Computed values

Co2PtCu4Al3 in P3m1, neutral point defect V_Co (11-fold site), 30-atom cell, from the pure elements by r²SCAN+rVV10 => E_form -0.16 eV
(110)-oriented Pb3ZnSTe3 surface in Amm2, 10.3 Å film by HSE06 => surface energy γ 0.31 J m-2
Cd6Zn2S2AsSe5 in P3m1, far pair by r²SCAN+D4 (remark: doubtful: the moment doesn't fit the electron count, so bands are partly filled on this k-mesh) => total magnetic moment per cell 1.556 μB, maximum atom-resolved spin moment 0.281 μB
Pd3NiCu2 in P4/mmm, (110) surface, 4.1 Å film by PBEsol => calculated Eg 0.00 eV
D03 Fe3Ga, point defect Ni_Ga, 1 in 8 by r2SCAN => unit-cell parameter a 5.791 Å, average distance from the impurity site to the 8 nearest atoms 2.438 Å, relative change in mean atomic volume -0.187 %
Li2TlAsSeS3 in Cm by SevenNet-0 (machine-learned potential) (remark: doubtful: it relaxed to a cell whose proportions differ from the given one's by over 8%) => transverse elastic wave velocity in the polycrystal 1.353 km/s, Debye temperature derived from elastic moduli 157.6 K
Fe5Al8 in I-43m by WC => near-Fermi-level density of states (DOS, window half-width ≈ 0.4 eV) 0.540 states/eV per atom, spin polarization near the Fermi level -50.97 %, maximum atom-resolved spin moment 1.793 μB
Rb2NbCl6 in Fm-3m, point defect Bi_Nb, 1 in 4 by r2SCAN (remark: doubtful: the average over energy may be far from the value at the Fermi level itself, and can even change the other way) => near-Fermi-level density of states (DOS, window half-width ≈ 0.4 eV) 0.627 states/eV per atom
TiVMo6 in P4/mmm, Nb substituting for V, 1 in 4 by r2SCAN => unit-cell parameter a 4.436 Å, lattice parameter c 6.277 Å, average distance from the impurity site to the 8 nearest atoms 2.734 Å, relative change in mean atomic volume 0.972 %
Ga6Al2NP7 in R3m, Te substituting for P (site 3 of 7), 1 in 21 by PBEsol (remark: doubtful: it relaxed to a cell whose proportions differ from the given one's by over 8%) => energy of substitution 1.12 eV
SrMo8C9 in R3m, far pair by HSE06 (remark: doubtful: it includes the strain energy of another functional's geometry) => defect–defect interaction energy (negative if attractive) -0.885 eV
(11-20)-oriented Hg2Zn2S3Te surface in P3m1, 4.0 Å film by r2SCAN => CBM depth below vacuum 3.56 eV
KCuS in P63/mmc, neutral Cu interstitial, 24-atom cell, from the pure elements by PBEsol => E_form 2.96 eV
Ir3Ni in I4/mmm, (100) surface, 5.6 Å film by LDA (remark: doubtful: it includes the strain energy of another functional's geometry) => surface energy γ 3.63 J m-2
(100)-oriented Sc2CuGa2 surface in P4/mbm, 6.4 Å film by r2SCAN => work function 3.42 eV
tetragonal strontium hafnate in I4/mcm by HSE06 => calculated Eg 5.65 eV [experimental value: SrHfO3 (cubic perovskite, Pm-3m): band gap 6.1 eV]